Computed values

With DFT-PBEsol, we obtain for In2SnI4 in C2/m (at 1 GPa) a theoretical density of 5.704 g/cm³, an average nearest-neighbor distance ⟨dNN⟩ of 3.153 angstrom, a minimum distance from I to its nearest neighbors of 3.127 angstrom, a longest I bond length in the first coordination shell of 3.822 angstrom and a volume change of -16.83 %.